According to r2SCAN molecular dynamics, one impact of a neutral 15 eV He atom on uncovered W(100) substrate (incident along the normal, on a line that passes 1.45 Å from W at the top and 1.35 Å from W 1.5 Å below the top, slab at 0 K, depths below the host's highest atom, negative above it) (remark: one trajectory, not a mean) has a depth z of the projectile 243.2 fs into the simulation of 6.51 Å.
At the r2SCAN molecular dynamics level, one impact of a neutral 5 eV Cl atom on p(2×2)-reconstructed clean Si(100) with buckled dimers (incident along the normal, aimed at a point 0.1 Å from the highest Si atom, on a line that passes 0.10 Å from Si at the top and 1.82 Å from Si 1.4 Å below the top, slab at 0 K, depths below the host's highest atom, negative above it) (remark: one trajectory, not a mean) shows a depth z of the projectile 1.3 fs into the simulation of -3.78 Å, a depth z of the projectile 12.4 fs into the simulation of -3.15 Å, a depth z of the projectile 22.8 fs into the simulation of -2.51 Å, a depth z of the projectile 32.3 fs into the simulation of -1.88 Å, a depth z of the projectile 38.6 fs into the simulation of -1.54 Å and a depth z of the projectile 67.6 fs into the simulation of -1.28 Å.
At the r2SCAN molecular dynamics level, one impact of a neutral 4 eV Xe atom on uncovered Pt(111) substrate (incident at 45° from the normal, on a line that passes 1.34 Å from Pt at the top and 1.03 Å from Pt at the top, slab at 0 K, depths below the host's highest atom, negative above it) (remark: one trajectory, not a mean) shows a depth z of the projectile 166.1 fs into the simulation of -1.91 Å, a depth z of the projectile 172.1 fs into the simulation of -1.90 Å, a depth z of the projectile 250.1 fs into the simulation of -2.49 Å, a depth z of the projectile 286.1 fs into the simulation of -2.91 Å, a depth z of the projectile 322.1 fs into the simulation of -3.35 Å and a depth z of the projectile 394.1 fs into the simulation of -4.21 Å.
According to r2SCAN molecular dynamics, one impact of a neutral 50 eV Ar atom on monoclinic-phase HfO2(-111) without adsorbates (incident along the normal, aimed at a point 0.1 Å from the highest Hf atom, on a line that passes 1.69 Å from O at the top and 0.10 Å from Hf 0.9 Å below the top, slab at 0 K, depths below the host's highest atom, negative above it) (remark: the pseudopotentials make the closest collision's repulsion too high; one trajectory, not a mean) has a depth z of the projectile 0.8 fs into the simulation of -3.52 Å, a depth z of the projectile 5 fs into the simulation of -2.87 Å, a depth z of the projectile 9.2 fs into the simulation of -2.22 Å, a depth z of the projectile 13.4 fs into the simulation of -1.57 Å, a depth z of the projectile 17.7 fs into the simulation of -0.93 Å and a depth z of the projectile 22.8 fs into the simulation of -0.42 Å.